{"formula": "gaseous TiEtCl3", "case": "name: trichloro(ethyl)titanium", "xc": "binary-encounter-Bethe (BEB) theory on Hartree-Fock orbitals with an ωB97M-V threshold", "remark": "not checked against measurements; Hartree-Fock's electronic state may differ from DFT's", "peak total electron-impact ionization cross section [Å²]": 17.2, "electron energy at the peak of the ionization cross section [eV]": 74}
{"formula": "rearranged model of F-containing a-HfO₂ with HF adsorbed at an areal density of 6.7 nm⁻²", "case": "removal of one surface atom as HfF4(g), cell area 1.20 nm²", "xc": "RPBE//r²SCAN+rVV10", "remark": "not checked against measurements; a rebuilt layer, which a real surface needn't reach; an upper bound; one patch of a glass that a learned potential made", "removal energy (at the easiest site found, with any ligands taken from the surface) [eV]": 0.80}